DFT results

ordered Ta0.5Nb0.5C (P4/mmm) by PET-OMAD-S (machine-learned potential) → Voigt–Reuss–Hill shear modulus 142.4 GPa, polycrystalline Young's modulus (Hill) 367.1 GPa, elastic modulus C11 471.3 GPa, elastic modulus C12 264.6 GPa, elastic modulus C13 132.9 GPa, elastic modulus C33 602.9 GPa